Computed values

We ran GGA-PBEsol on ordered Mg2HfSi0.5Ge0.5N4 (P1) and found that its direction-averaged hole mass mh (harmonic mean) is 2.551 m₀.
We ran GGA-PBE on O4 Ti1 V1 (I-4m2) (+1.5% (110) biaxial strain) and found that its calculated electronic band gap is 0.00 eV.
We ran GGA-PBE on Al3 B5 C1 (Amm2) (-1.5% (001) biaxial strain) and found that its cell parameter a is 3.451 angstrom, its unit-cell edge length b is 2.886 angstrom, its c lattice constant is 15.32 angstrom, its mass density is 3.199 g/cm³, its average nearest-neighbor distance is 1.902 angstrom and its minimum first-shell distance around Al is 2.345 angstrom.
When MnRuCo2Si2 (P-3m1) is calculated with PET-OMat-S (machine-learned potential), the elastic stiffness constant C44 is 96.21 GPa.
We ran GGA-PBE on Cr2 Mo1 Si6 (C222) (+0.5% (001) biaxial strain) and found that its atomic volume is 12.6 Å^3/atom.
When O4 Rh1 Sr2 (I4/mmm) is calculated with GGA-PBEsol, the electronic density of states near the Fermi level (within about 0.2 eV) is 0.484 states/eV per atom, the DOS spin polarization near EF is -27.98 % and the largest single-site spin moment (m_max) is 0.458 μ_B.
When Au2 Co1 Cu3 (P2/m) (+0.5% (001) biaxial strain) is calculated with EAM (force field), the strain energy Es is 0.453 meV atom⁻¹ and the ⟨σ∥⟩ (tension positive) is 1.050 GPa.
When Mg4 Mn1 O5 (R-3m) (-1.6% [0001] uniaxial strain) is calculated with rigid-ion Morse (force field), the atomic volume is 9.7 Å^3/atom.
We ran rSCAN on V4CN3 (P3m1) (at 4.5 GPa) and found that its electronic density of states near the Fermi level (within about 0.2 eV) is 0.652 states/eV per atom.
When ordered CoNiSi0.5Ge0.5 (P-6m2) is calculated with GGA-PBE, the atomic volume is 11.3 Å^3/atom.
When P1 Pb3 Sb1 (P2) (P2 ordered phase) is calculated with GGA-PBE (remark: doubtful: it includes the strain energy of another functional's geometry), the E − E(Pmm2 ordering) is 11.27 meV atom⁻¹.
We ran HSE on Al1 O3 Y1 (R32) (-1.2% [1-100] uniaxial strain) and found that its calculated smallest direct gap is 6.146 eV.
When Co2 Fe1 Ni2 (I4/mmm) is calculated with MACE-MPA-0 (machine-learned potential), the ΔEf is 0.01 eV/atom.
We ran PET-OMat-S (machine-learned potential) on Mn1 Se1 Te1 Zn1 (R-3m) and found that its ΔEf is -0.26 eV/atom.
When Ge1 Ta3 (Pm-3n) (same cell size and shape as V3Ge) is calculated with GGA-PBE, the average nearest-neighbor distance is 2.453 angstrom and the avg. NN distance at the Ta site (14 neighbors) is 2.768 angstrom.
When ordered In0.5Ga0.5S (Pm) is calculated with PBE+D3(BJ) (remark: without LO-TO splitting), the ω_max(Γ) is 339 cm^-1.
We ran GGA-PBEsol on ordered Hf0.5Zr0.5 (P-6m2) (-1.5% (0001) biaxial strain) and found that its strain along the (0001) plane normal is 1.175 %.
We ran GGA-PBE on NaLiTaNbO6 (R3) (+2.4% biaxial strain in the (0001) plane) (remark: doubtful: the result may have an error that comes from the set-up or the analysis) and found that its CBM effective mass is 1.20 m₀.
We ran PBE+D3 on ordered Al0.5Ga0.5As (P4/mmm) and found that its electronic density of states near the Fermi level (within about 0.2 eV) is 0.505 states/eV per atom, its mean Fermi speed is 6.947 10⁵ m/s, its Voigt–Reuss–Hill shear modulus is 22.26 GPa, its modulus of elasticity (Hill average) is 61.10 GPa, its elastic stiffness constant C11 is 114.1 GPa and its elastic stiffness constant C12 is 84.36 GPa.
When Ni1 Pd1 (P-3m1) is calculated with MEAM (force field), the atomic volume is 13.1 Å^3/atom.
We ran GW (G0W0@PBE) on ordered In0.5Ga0.5Se (Pmn2_1) and found that its calculated smallest direct gap is 1.759 eV.
When Al1 Ga2 In3 N6 (P3m1) is calculated with GGA-PBE, the atomic volume is 13.7 Å^3/atom.
When Ag1 Au2 N1 (P4/mmm) is calculated with RPBE, the atomic volume is 21.4 Å^3/atom.
When As1 Cl1 Cu2 (P-6m2) (at 6 GPa) is calculated with PBE+D3(BJ), the atomic volume is 17.6 Å^3/atom.